DFT results

| Crystal | System | Functional | Hirshfeld charge on Pb [e] | Hirshfeld net atomic charge on each oxygen [e] | Hirshfeld spin population ρ_spin(Pb) | Hirshfeld spin density on each oxygen atom |
|---|---|---|---|---|---|---|
| gaseous PbO2⁺ | doublet, rearranged, cation of: lead dioxide | ωB97X-D3(BJ) | 1.14 | -0.07 | -0.04 | 0.52 |